{"compound": "VRh3Al2", "space_group": "P4/mmm", "method": "r2SCAN", "mean atoms-in-molecules (AIM) basin volume for V [Å3]": 10.1, "mean atoms-in-molecules (AIM) basin volume for Rh [Å3]": 20.1, "mean atoms-in-molecules (AIM) basin volume for Al [Å3]": 4.9}
{"compound": "V7Ga3", "space_group": "C2/m", "method": "r2SCAN", "mean atoms-in-molecules (AIM) basin volume for V [Å3]": 12.6, "mean atoms-in-molecules (AIM) basin volume for Ga [Å3]": 17.3}